First-principles data

trigonal TlVTeO₆ in P312 was studied in r²SCAN, where its CBM effective mass equals 1.20 m₀.
NaBaP in P-62m was studied in r2SCAN+rVV10, where its CBM effective mass equals 0.44 m₀.
Within r2SCAN+rVV10, trigonal Cs₃SrCd₂Br₉ in P3̄m1 is found to have a CBM effective mass of 0.30 m₀.
Within r²SCAN, tetragonal Na₂MgGeS₄ in I4̄ is found to have a CBM effective mass of 1.00 m₀.
orthorhombic C₂H₃Cl₃GaN in Pnma was studied in r2SCAN+rVV10, where its CBM effective mass equals 1.10 m₀.
Within r2SCAN+U, monoclinic Ba₃Sn₂MoO₉ in C2/m is found to have a CBM effective mass of 3.10 m₀.
orthorhombic AgBiSBr₂ in Cmcm was studied in r2SCAN+rVV10, where its CBM effective mass equals 0.33 m₀.
Within r2SCAN+U+rVV10, tetragonal RaFeCl₄ in I4₁22 is found to have a CBM effective mass of 47.00 m₀.
orthorhombic KZnNpS₃ in Cmcm was studied in r2SCAN+rVV10, where its CBM effective mass equals 0.48 m₀.
Rb2Li3GaO4 in Ibam was studied in r²SCAN, where its CBM effective mass equals 0.44 m₀.
orthorhombic CsHgPuS₃ in Cmcm was studied in r2SCAN+rVV10, where its CBM effective mass equals 4.90 m₀.
Within r²SCAN, rhombohedral Ac₂SeF₄ in R3̄m is found to have a CBM effective mass of 0.60 m₀.
triclinic C₂₂H₂₄N₄O₈ in P1̄ was studied in r2SCAN+rVV10, where its CBM effective mass equals 5.00 m₀.
monoclinic KAgScBr₆ in C2 was studied in r2SCAN+rVV10, where its CBM effective mass equals 6.10 m₀.
Within r2SCAN+rVV10, monoclinic C₁₀H₁₆N₂O₄ in P2₁ is found to have a CBM effective mass of 7.90 m₀.
Within r²SCAN, monoclinic Sr₂CuReO₆ in C2/m is found to have a CBM effective mass of 1.50 m₀.
Within r²SCAN, Tl2Ag3(PO4)3 in C2/c is found to have a CBM effective mass of 0.40 m₀.
monoclinic ZrAs₂O₇ in C2/c was studied in r²SCAN, where its CBM effective mass equals 0.88 m₀.
Within r2SCAN+rVV10, RbKSe5 in Cm is found to have a CBM effective mass of 0.54 m₀.
rhombohedral ordered CdTe₀.₂S₀.₈ in R3m was studied in r2SCAN+rVV10, where its CBM effective mass equals 0.13 m₀.
monoclinic Ba₂Cu₃ZnF₁₄ in C2/c was studied in r²SCAN, where its CBM effective mass equals 19.00 m₀.
Within r2SCAN+rVV10, orthorhombic AgZn₂Cl₅ in Cmcm is found to have a CBM effective mass of 0.45 m₀.
Within r²SCAN, monoclinic Ag₃PS₃ in P2₁/c is found to have a CBM effective mass of 0.89 m₀.
Within r²SCAN, monoclinic Sr₂AgAuO₄ in C2/m is found to have a CBM effective mass of 1.30 m₀.
Within r²SCAN, tetragonal Tl₂CaP₄O₁₂ in I4̄ is found to have a CBM effective mass of 1.30 m₀.
Within r²SCAN, monoclinic K₂TmYO₄ in P2/m is found to have a CBM effective mass of 0.71 m₀.
triclinic NbBr₃ in P1̄ was studied in r2SCAN+rVV10, where its CBM effective mass equals 5.10 m₀.
cubic LaNiSb in F4̄3m was studied in r²SCAN, where its CBM effective mass equals 0.69 m₀.
Within r²SCAN, cubic Cu₆TaNbSe₈ in F4̄3m is found to have a CBM effective mass of 1.20 m₀.
Within r2SCAN+U+rVV10, Na2SrMnBr8 in P2/m is found to have a CBM effective mass of 4.80 m₀.
Within r2SCAN+rVV10, BaPrCuTe3 in Cmcm is found to have a CBM effective mass of 0.51 m₀.
RaF2 in Fm-3m was studied in r²SCAN, where its CBM effective mass equals 0.44 m₀.